Calculated properties

## Pt$_{2}$YMg$_{4}$ (P4$_{2}$/mnm, #136)
HLE17 results
electronic DOS in a window of about ±0.4 eV centered on the Fermi energy: 0.542 states/eV per atom

## Al$_{3}$Ga$_{2}$O$_{8}$(110) surface (C2/m, #12), 14.5 Å thick
HSE06 results
electronic DOS in a window of about ±0.2 eV centered on the Fermi energy: 0.344 states/eV per atom

## KGeNO(100) surface (Pca2$_{1}$, #29), 5.7 Å thick
HSE06 results
conduction band minimum below the vacuum level: 1.46 eV

## GaRh$_{5}$S$_{8}$ (F222, #22), $\mathrm{N_{S}}$ (next to 1 Ga and 3 Rh), 1 out of 16
r2SCAN results
electronic DOS in a window of about ±0.4 eV centered on the Fermi energy: 0.390 states/eV per atom

## Na$_{2}$FrAsS$_{4}$(100) surface (I$\bar{4}$2m, #121), 10.8 Å thick
HISS results
calculated electronic band gap: 3.75 eV

## IrPTe (P2$_{1}$/c, #14), $\mathrm{Sb_{P}}$, 1 out of 8
mBJ results
calculated maximum gap around the Fermi energy: 0.796 eV
calculated highest occupied to lowest unoccupied eigenvalue gap: 0.796 eV

## antifluorite Mg$_{2}$Ge (Fm$\bar{3}$m, #225), $\mathrm{Y_{Mg}}$, 1 out of 32
r2SCAN results
substitution energy: -0.16 eV

## CuAu-ordered InCuS$_{2}$, $\mathrm{Bi_{Cu}}$, 1 out of 8
r²SCAN+SOC results
remark: doubtful: it includes the strain energy of another functional's geometry
substitution energy: 2.47 eV

## Y3Cu4Si2 (C2/m), neutral Y vacancy (site 2 of 2), 27-atom cell
PBEsol results
electronic DOS in a window of about ±0.4 eV centered on the Fermi energy: 0.568 states/eV per atom

## pyrite-type PdN2 (Pa-3), Pt substituting for Pd, 1 in 16
optB86b-vdW results
remark: doubtful: it includes the strain energy of another functional's geometry
substitution energy: 0.30 eV

## infinite-layer CuCaO$_{2}$, $\mathrm{Rh_{Cu}}$, 1 out of 8
r²SCAN+D3(BJ) results
substitution energy: 0.55 eV

## Nb$_{10}$C$_{7}$ (C2/m, #12)
HSE06 results
electronic DOS in a window of about ±0.4 eV centered on the Fermi energy: 0.320 states/eV per atom